Calculated properties

crystal & symmetry & system & theory & result \\
\hline
ferroelectric orthorhombic ZrO$_{2}$ & - & +0.75% uniaxial strain parallel to [001] & DFT (PBE) & E$_{strain}$ 0.604 meV per atom; uniaxial stress (tension positive) 2.331 GPa \\
HfSnS$_{3}$Se & #156 & -1.2% uniaxial strain parallel to [1$\bar{1}$00] & r2SCAN+rVV10 & calculated bandgap 0.69 eV \\